First-principles data

[DFT-PBEsol] SrLi2SiTe4 in I-42m, +2.4% biaxial strain in the (001) plane: lowest zone-centre optic mode frequency (negative when imaginary) = 47.26 cm-1